Calculated properties

HSE06 ΔSCF on r2SCAN+rVV10 geometries gives a surface Zr atom (bonded to 6 O; 1.4 Å below the surface's top heavy atom; one of 9 alike) of clean monoclinic ZrO2(-111) slab (remark: its lab check passed, but had no case like this; its calibration, in a metal, may not carry over; less sure for a transition metal in a compound) a Zr 3d5/2 ionization potential (IP, relative to vacuum, aligned to one experimental line) of 186.80 eV.